Calculated properties

1. tetragonal P42/nmc phase of ZrO2 with Sr on 3.12% of the cation sublattice, 1.56% of O sites vacant for charge compensation and a further 1.56% vacant without compensation, zero stress, one Zr31SrO62 special quasirandom structure (SQS): r²SCAN+rVV10 mean Born effective charge on Sr atoms 2.60 e, mean Born effective charge on Zr atoms 5.37 e, mean Born effective charge on O atoms -2.73 e